Simulation summary

At the DD-PBE0 on HSE06 geometries level, a Ta_Ti center in rutile TiO2 (space group P42/mnm) (charge 0, spin 1/2, about C2v symmetry, nucleus: Ta with 6 O at 1.96 to 1.99 Å, part of the defect, 8.86 Å from the atom with the most spin) (remark: transition-metal guests' couplings missed their lab check; the defect's images may have set the spin's place; the PAW potential made test molecules' isotropic parts too large; the isotropic part lacks core polarization) shows an isotropic ¹⁸¹Ta hyperfine coupling a of 1.81 MHz.